* low-density amorphous InGaZnO4 (4.75 g/cm³), 24 In atoms, quenched structure 7, no defects: r2SCAN meta-GGA (remark: not checked against measurements; a learned potential made the glass) site-averaged In 1s binding energy shift ΔEB neglecting final-state effects for the 17 atoms with a first coordination shell of 5 O, relative to the overall In average -0.04 eV, site-averaged In 1s binding energy shift ΔEB neglecting final-state effects for the 5 atoms with a first coordination shell of 6 O, relative to the overall In average -0.01 eV